First-principles data

## Ac<sub>7</sub>O<sub>8</sub>Te<sub>2</sub> in I4/mmm
r²SCAN+D4 results
exfoliation energy E<sub>exf</sub> (dispersion term omitted): 36.1 meV Å⁻²

## Ru<sub>4</sub>Ta<sub>8</sub>CsS<sub>2</sub> in Cmcm
r²SCAN+rVV10 results
exfoliation energy E<sub>exf</sub> (dispersion term omitted): 13.8 meV Å⁻²